Computed values

According to PBEsol (partly with r2SCAN force constants) + T-matrix, In substituting for C in 4H-carborundum (4H polytype, hexagonal carbon site, q = +2, 3 unpaired spins) (remark: not checked against measurements; the defect's scattering is probably a little low; a weak resonance can come from the cell's size; leaves out scattering by the defect's spin or reorientation; from a small supercell, whose images affect the defect strongly) has a resonant phonon-scattering frequency of 2.7 THz.